Simulation summary

At the r2SCAN level, tetragonal Mg<sub>4</sub>HgO<sub>5</sub> (space group I4/m) shows a lowest optical phonon at the zone centre (negative if imaginary) of 100.5 cm⁻¹, a mean lattice thermal conductivity at 300 K of 3.650 W/(m K), a lattice thermal conductivity across the c axis at 300 K of 3.852 W/(m K), a lattice thermal conductivity along the c axis at 300 K of 3.245 W/(m K) and a mean lattice thermal conductivity at 300 K with a single isotope of each element of 3.678 W/(m K).
At the PBEsol level, tetragonal CdHg<sub>2</sub>ZnTe<sub>4</sub> (space group P-4m2) (+1% biaxial strain in the (110) plane) shows a lowest optical phonon at the zone centre (negative if imaginary) of 24.05 cm⁻¹.
According to PBEsol, rhombohedral CoIrSi<sub>4</sub> (space group R-3m) has a lowest optical phonon at the zone centre (negative if imaginary) of 92.01 cm⁻¹, a resistivity from phonons at 300 K (in the basal plane) of 20.75 μΩ cm, a resistivity from phonons at 300 K (along c) of 42.17 μΩ cm, an electron-phonon coupling constant λ of 0.767 and an electrons' mean free path at 300 K of 4.921 nm.
According to rVV10, trigonal TiZrSe<sub>4</sub> (space group P-3m1) has a lowest optical phonon at the zone centre (negative if imaginary) of 27.51 cm⁻¹.
According to HSE06, orthorhombic RbInSe (space group Cmcm) has a lowest optical phonon at the zone centre (negative if imaginary) of 43.91 cm⁻¹.
At the r2SCAN level, LaSc2Ga3 (space group P4/mmm) shows a lowest optical phonon at the zone centre (negative if imaginary) of 76.32 cm⁻¹.
At the rVV10 level, CuCN (space group R3m) (on the lattice of AgCN) shows a lowest optical phonon at the zone centre (negative if imaginary) of 200.4 cm⁻¹.
According to PBEsol, rhombohedral La<sub>4</sub>Mg<sub>3</sub>Ga (space group R-3m) (+3% uniaxial strain along [1-100]) has a lowest optical phonon at the zone centre (negative if imaginary) of 61.23 cm⁻¹.
According to vdW-DF, tetragonal MgYSn<sub>2</sub> (space group P4/mmm) has a lowest optical phonon at the zone centre (negative if imaginary) of 80.86 cm⁻¹.
At the PBEsol level, monoclinic Ga<sub>3</sub>Al<sub>2</sub>Bi<sub>3</sub>Sb<sub>2</sub> (space group C2) (+0.8% biaxial strain in the (001) plane) shows a lowest optical phonon at the zone centre (negative if imaginary) of 49.39 cm⁻¹.
According to MACE-MPA-0 (machine-learned potential), BaAuGe3 (space group I4mm) has a lowest optical phonon at the zone centre (negative if imaginary) of 68.24 cm⁻¹.
At the HSE06 level, monoclinic AlInF<sub>4</sub> (space group C2/c) (remark: doubtful) shows a lowest optical phonon at the zone centre (negative if imaginary) of -32.95 cm⁻¹.